* GaAl2P3 [Cc]: r2SCAN, Reuss's bound at 300 K Reuss bulk modulus K$_R$ at 300 K (r2SCAN) 87.7 GPa
* FeSi4P4 [P1]: r2SCAN, Reuss's bound at 300 K Reuss bulk modulus K$_R$ at 300 K (r2SCAN) 116.0 GPa
* L12 YIn$_3$: r2SCAN+rVV10, Reuss's bound at 300 K Reuss bulk modulus K$_R$ at 300 K (r2SCAN) 59.7 GPa